Calculated properties

According to r²SCAN, Rb2Cu3PdF12 (R-3m) has an effective mass of electrons of 8.20 m_0.

According to r2SCAN+rVV10, ZnC2O4·2H2O (C2/c) has a n(O 2p) per atom summed over filled states of 4.9 and a centroid of the occupied O 2p PDOS (E_VBM = 0) of -3.83 eV.

At the r²SCAN level, PdHfSi (Pnma) shows an imaginary dielectric function ε2 (interband only) at 0.5 eV of 25, an imaginary dielectric function ε2 (interband only) at 0.75 eV of 23, an imaginary dielectric function ε2 (interband only) at 1 eV of 27, an imaginary dielectric function ε2 (interband only) at 1.25 eV of 34, an imaginary dielectric function ε2 (interband only) at 1.5 eV of 31 and an imaginary dielectric function ε2 (interband only) at 2 eV of 27.

According to r²SCAN, Sc5Y2 (C2/m) has an elastic constant C44 of 39.6 GPa, an elastic constant C55 of 23.9 GPa, an elastic constant C66 of 39.3 GPa, an elastic constant C15 of -12.5 GPa, an elastic constant C25 of -1.4 GPa and an elastic constant C35 of 14.9 GPa.